When the reaction Ni(iPr-dad)2* → Ni(iPr-dad)* + iPr-dad* on Al/Ni-terminated NiAl(110) precovered with 1.8 CH3CH(CH2)CH3 per nm² (1.64 nm² cell, iPr-dad: 1,4-diisopropyl-1,4-diazabutadiene) is calculated with harmonic transition-state theory on RPBE//rev-vdW-DF2 (remark: DFT didn't follow the whole path; may be too fast, as any rise to the separated fragments isn't counted; the reactant is unbound in this method, so this means little), the lg(k_fwd/s⁻¹) at 200 °C is -14.7, the lg(k_fwd/s⁻¹) at 300 °C is -10.3 and the lg(k_fwd/s⁻¹) at 400 °C is -7.2.
When Al on Zr's site next to C on O's site in HfZrO4 in Pc (polar orthorhombic phase, Hf and Zr in alternate (001) planes, charge +3, at a 3-fold site of O, C1 symmetry, local vibrational mode: the 3rd highest of 3) is calculated with HSE06 at r²SCAN's lattice (remark: its lab check passed, but had no case like this; may lie within the host's longitudinal optical band), the harm. freq. is 823 cm⁻¹.
When the band of the bend of OH bonded to two Al (the 3rd highest in wavenumber of 3 such; one mode per cell) at the reacting site before the step O-H* + HfCl4 → O-HfCl3* + HCl on amorphous Al2O3 surface carrying 7.2 × 10¹⁴ OH/cm² (1.1 nm² supercell) is calculated with r²SCAN+rVV10 (remark: such values missed their lab check in r2SCAN+rVV10; one small patch, and a learned potential made the glass; other bonds also changed, which the equation doesn't show; less sure, as it couples to atoms that were held), the harm. freq. is 698 cm⁻¹ and the harmonic freq. (deuterated, H → D) is 543 cm⁻¹.
When the gas-phase Sc(N(CH3)2)3·OH complex preceding the abstraction that gives Sc(CH3NCH2)(N(CH3)2)2 and H2O (spin doublet) is calculated with ωB97M-V//ωB97X-D3(BJ) (remark: not checked against measurements), the relative enthalpy ΔH at 298 K (isolated reactants taken as zero) is -303.0 kJ mol⁻¹.
We ran HSE06 ΔSCF on r²SCAN geometries on a Ta atom occupying a Mo lattice site neighboring an O atom occupying a S lattice site in 2H-MoS2 (2H polytype, at the measured lattice, charge -1, atom: Ta with 1 O at 2.06 Å and 5 S at 2.44 to 2.45 Å, part of the defect) (remark: such values missed their lab check, which had only other elements; the frozen core may make Ta's shifts 10 to 20% too large) and found that its ΔE_B(Ta 4f) relative to Ta_Mo (q = -1) is 0.26 eV.
We ran r²SCAN+rVV10 on the reaction Si-H + HCl → Si-Cl + H2 of one molecule with one Si-H bond in a-Si:H supercell of composition H12Si108 (hydrogen atomic fraction 10%) (reacting bond 1.49 Å long, chosen for a low transition-state energy, attacked atom Si bonded to H (1.49 Å) and three Si (2.40, 2.44, 2.47 Å), leaving atom H bonded to 1 Si) (remark: barely checked against measurements; a learned potential made the glass; other bonds change too; some cells of the glass have a lower form; probably about 0.2 eV too low, to judge by coupled cluster on molecules; the highest of 2 saddles; a higher saddle may lie on the way) and found that its transition-state energy relative to the gas-phase molecule and pristine glass is 0.59 eV.
When the surface reaction BHI2_ads → BHI_ads + I_ads on single-crystal Mo(110) is calculated with RPBE//rev-vdW-DF2 (remark: not checked against measurements), the reaction energy for separately adsorbed reactants and products is -3.17 eV.
We ran PBEsol on polar orthorhombic (Pca21) HfO2 with Y on 12.5% of the cation sites and compensating vacancies on 3.12% of the O sites (clamped to the polar phase's (001) plane at 0% biaxial strain, in its own lowest orientation, one quasi-random Hf28Y4O62 cell) (remark: not checked against measurements) and found that its pseudocubic lattice parameter, shortest axis is 5.055 angstrom, its pseudocubic lattice parameter b_pc, with a_pc ≤ b_pc ≤ c_pc is 5.106 angstrom and its length of the longest pseudocubic cell edge is 5.239 angstrom.
We ran BEEF-vdW on rescaled rev-vdW-DF2 geometries on a single Zr impurity on a subsurface Ni site 3.4 Å deep in ferromagnetic Ni(100) (remark: the same calculation in rev-vdW-DF2 missed its lab check on pure metals) and found that its substitution energy of Zr for Ni relative to solid Zr and ferromagnetic bulk Ni is -0.93 eV and its segregation energy ΔE_seg referenced to a like site 5.2 Å beneath the surface (negative values favour this site) is 0.00 eV.
When a W atom (in F4W; bonded to 4 F, and to Rh of the surface) of the adsorbed product of the step WF5* → WF4* + F* (earlier: WF6 dissociates at its bond to F) on clean (111) surface of rhodium (areal coverage of 1.01 per square nanometer) is calculated with r²SCAN+rVV10 (remark: the product may have lower forms), the W-F bond length (min) is 1.85 angstrom, the W-F bond length (max) is 1.87 angstrom, the tungsten–rhodium bond distance to the surface is 2.25 angstrom and the height relative to the topmost heavy atom of the surface before adsorption is 2.5 angstrom.
We ran r²SCAN ΔSCF on r²SCAN+rVV10 geometries on a C atom (bonded to 3 H and N) of intact adsorbed HNEtMe on clean (111) surface of iridium (areal coverage of 0.98 per square nanometer) (remark: not checked against measurements) and found that its core-level C 1s binding-energy shift (relative to C bonded to 3 H and N in gaseous HNEtMe, after adding the adsorbate-free surface's work function) is -0.37 eV, its initial-state part of the C 1s shift (relative to C bonded to 3 H and N in gaseous HNEtMe, after adding the adsorbate-free surface's work function) is 2.02 eV and its final-state (screening) part of the C 1s shift (relative to C bonded to 3 H and N in gaseous HNEtMe, after adding the adsorbate-free surface's work function) is -2.39 eV.
When a vanadium atom occupying a Ti lattice site in tetragonal O3SrTi in I4/mcm (charge state +1) is calculated with r2SCAN (remark: such values missed their lab check), the initial-state O 1s core-level binding energy shift relative to pristine bulk for an atom 1.8 Å from the defect center (3rd highest value among 3 inequivalent site types at that distance) is 0.57 eV, the O 1s BE shift vs. defect-free bulk in the initial-state approximation (single atom 1.8 Å from the defect centre, 2nd highest in value of 3 environments at this distance) is 0.64 eV, the oxygen 1s initial-state core-level shift (CLS) in binding energy with respect to the pristine crystal, for the one atom with the highest value among 3 inequivalent types 1.8 Å from the center of the defect is 0.70 eV, the O 1s BE(defective) − BE(pristine), initial state only, 2-atom mean for the lower-valued of 2 kinds of site at 2.0 Å from the defect centre is 0.08 eV, the initial-state chemical shift of the oxygen 1s binding energy, referenced to the perfect lattice, for the atom with the higher value of 2 distinct kinds lying 2.0 Å from the centre of the defect is 0.14 eV and the ΔE_B(O 1s) w.r.t. perfect bulk (initial-state approx., 1 atom, 4.3 Å from defect center) is 0.10 eV.
When a Pd atom occupying a Mg lattice site in ordered Mg0.25Zn0.75Se in P-43m (alloy with an ordered atomic arrangement) is calculated with HSE06, the emission bandwidth at 300 K for hole capture by a center of charge -1 is 0.31 eV.
We ran r2SCAN on an H atom (neighbours Zn at 1.65 Å (which has 3 O), Zn at 1.87 Å (3 O); nearest O at 2.39 and 2.74 Å) at an O vacancy with one H 2.8 Å away (charge -1; as H on metal; the missing O was bonded to 2 In, 1 Ga and 1 Zn; the metals nearest to the vacant site are In at 1.5 Å, In at 2.1 Å, Zn at 2.2 Å, Ga at 2.2 Å and Ga at 3.4 Å) in amorphous multicomponent oxide with In, Ga and Zn cations in a mole ratio of 3:1:2 (remark: such values missed their lab check, which had only other elements; a learned potential made the glass; metals trap two of the electrons, and in HSE06 such forms are almost never as stable as charge +1) and found that its C_Q (e²qQ/h) of ²H is 0.048 MHz and its EFG asymmetry parameter η is 0.47.
We ran r²SCAN+rVV10 on the reaction B-O + H2 → B-H + H-O of one molecule with one B-O bond in borosilicate glass with an atomic ratio B:Si = 4:15 (modeled as Si30B8O72) (one B–O site (1.37 Å) chosen for a low transition state, B attacked and bonded to 3 O, O leaving and bonded to 1 B and 1 Si at 125° to the bond, at the saddle point of the reaction) (remark: the glass is a bond-switching model; the attacked bond doesn't fully break) and found that its imaginary vibrational frequency with the remaining glass atoms frozen is 1334 cm⁻¹, its distance between the attacked B and the leaving O is 1.59 angstrom, its internuclear distance r between the target boron and the molecule's hydrogen atom that attacks it is 1.35 angstrom, its attacking hydrogen–transferred hydrogen separation is 1.08 angstrom and its r(leaving O···transferred H) is 1.18 angstrom.
We ran LDA on a bilayer of α-In2Se3-type Ga2Te3 (fourfold side up) on α-In2Se3-type Ga2Te3 (fourfold side down) in AbBcA AbCcA stacking (stacking written from the bottom layer up, anion sites capitalized) (remark: not checked against measurements; rough, as the gap is nearly or fully closed; a layer's own planes slip at some shifts, so it may keep its form only by symmetry) and found that its spacing of the atomic planes bounding the van der Waals gap is 3.956 angstrom.
We ran HISS on substitutional Mg in cubic diamond (C) (total magnetic moment 3 μB for q = +1 and 2 μB for q = 0) (remark: this method missed its lab check) and found that its (+1/0) thermodynamic transition level above the valence band edge is 1.59 eV and its (+1/0) thermodynamic transition level below the conduction band edge is 4.43 eV.
We ran RPBE//r²SCAN+rVV10 on the reaction O-H* + SiMe3(NMe2) → O-SiMe3* + HNMe2 (first ligand exchange) on hydroxylated ZnO(10-10) (wurtzite) with 3.0 terminal OH, 3.0 bridging OH and 3.0 H2O per square nanometre (surface cell area 1.34 nm²) (remark: r2SCAN+rVV10 missed its lab check on barriers) and found that its E_a,fwd, largest local-minimum-to-saddle rise is 1.00 eV, its TS energy vs. separated reactants is 1.27 eV and its backward barrier, largest climb from a minimum to a saddle is 0.76 eV.
When the gas-phase insertion PtCl2(CO)2 + SiHCl → Pt(SiHCl2)Cl(CO)2 is calculated with ωB97X-D3(BJ), the Pt–Cl distance in the product (broken bond) is 3.54 angstrom, the product Mayer bond order for the broken platinum–chlorine bond is 0.03, the length of the newly formed Pt–Si bond in the product is 2.34 angstrom, the Mayer bond order (MBO) of the newly formed Pt–Si bond in the product is 0.84, the length of the newly formed Si–Cl bond in the product is 2.05 angstrom and the Mayer bond order (MBO) of the newly formed Si–Cl bond in the product is 1.16.
We ran ωB97M-V/SMD//B3LYP-D4 on aqueous Si-O scission with HF as the etching species (SiF3-OSi(OH)3 cluster for SiO2) (4 additional explicit water molecules, 1 M etchant, associative mechanism) (remark: this method missed its lab check) and found that its IM3 adduct electronic energy (vs. free reactants) is -91.8 kJ mol⁻¹, its E_el(TS4, Si–O cleavage) − E_el(separated reactants) is -64.0 kJ mol⁻¹ and its E_elec(PC) rel. to isolated reactants is -75.9 kJ mol⁻¹.
When Pd-substituted IrSi(011) (Si-terminated, one Si → Pd, site depth 2.7 Å) (indices refer to a cell with b < a < c) is calculated with BEEF-vdW on rescaled rev-vdW-DF2 geometries (remark: the same calculation in rev-vdW-DF2 missed its lab check on pure metals), the Pd_Si defect formation energy with chemical potentials from solid Pd and solid Si is 3.07 eV.
When the SiH3N(CH3)2* → N(CH3)2* + SiH3* step on a mixed Co/Si-terminated CoSi(100) slab carrying 4.3 co-adsorbed PF3 per nm² (1.17 nm² surface supercell) is calculated with harmonic transition-state theory on optB88-vdW//rev-vdW-DF2 (remark: the same calculation in rev-vdW-DF2 missed its lab check on clean surfaces' barriers; an adsorbed state may be short-lived; only an estimate, as no saddle converged; may be too fast, as any rise to the separated fragments isn't counted), the lg(k_fwd/s⁻¹) at 200 °C is -12.7, the lg(k_fwd/s⁻¹) at 300 °C is -8.6 and the lg(k_fwd/s⁻¹) at 400 °C is -5.7.
We ran r²SCAN-D4//ωB97X-D3(BJ) on the product adduct in the gas-phase ligand-exchange reaction of AlHF2 with SiH4 to give AlH2F and SiH3F (2S+1 = 1) (remark: not checked against measurements) and found that its relative enthalpy ΔH at 298 K (isolated reactants taken as zero) is 9.1 kJ mol⁻¹.
When the reaction HfCl4* + SiI3* → HfCl3* + SiClI3* on Si-terminated HfSi(210) (axes b < c < a) is calculated with harmonic transition-state theory on r²SCAN+rVV10//rev-vdW-DF2 (remark: the same calculation in rev-vdW-DF2 missed its lab check on barriers; an adsorbate has partly split; close to its periodic image, so may depend on the cell's size; the barrier may be too low, as DFT didn't follow the whole path; a much lower path may exist), the log10 of the forward rate constant in site⁻¹ s⁻¹ at 200 °C and unit coverages is -6.6, the log10 of the forward rate constant in site⁻¹ s⁻¹ at 300 °C and unit coverages is -3.3 and the log10 of the forward rate constant in site⁻¹ s⁻¹ at 400 °C and unit coverages is -0.9.